CoGa2Al (Cmcm) / r2SCAN / bulk elastic modulus: 118 GPa